First-principles data

With r2SCAN with independent particles and HSE06's gap, at 589 nm, we obtain for K22Si10O21 (P1) a birefringence at 589 nm (if below the direct band gap) of 0.153 and a n at 589 nm (for ħω < direct Eg) of 2.01.
Calculations on γ-Ge3N4 (Fd-3m) with r2SCAN with independent particles and HSE06's gap, at 589 nm yield a birefringence at 589 nm (if below the direct band gap) of 0.000 and a n at 589 nm (for ħω < direct Eg) of 2.47.